Compound & Case & Theory & Remark & Shortest N–C bond length [Å] & Length of the longest nitrogen–carbon bond [Å] & Bond length d(N-Si) [Å] & Hydrogen-bond distance to the H of the donor O–H group [Å] & z − z(top heavy atom of the adsorbate-free surface) [Å] \\
\hline
non-crystalline SiO$_2$ carrying 4.1 OH per nm² of surface & N atom (in a molecule with no bond to the surface; bonded to 2 C and Si; accepting an H bond from O; one of 2 alike) of intact adsorbed SiH(NMe2)3, coverage 0.69 per nm² & r2SCAN+rVV10 & one small patch, and a learned potential made the glass; the surface is metastable, as it has a lower form & 1.46 & 1.47 & 1.75 & 1.76 & 0.5 \\